With r²SCAN with half a core hole, we obtain for an O atom (neighbours Ga at 1.83 Å (which has 4 O), Zn at 1.93 Å (4 O), Zn at 1.95 Å (4 O)) in low-density a-InGaZnO4 model with ρ = 5.24 g·cm⁻³ (pristine structure from quench run 8, 1 eV line broadening, absolute energy scale set by the measured peak of ZnO) (remark: not checked against measurements; a learned potential made the glass) an O K-edge absorption cross section at the 1st of 2 peaks of 1.21 Mb and an O K-edge XANES peak height (absolute cross section, 2nd of 2 peaks) of 0.57 Mb.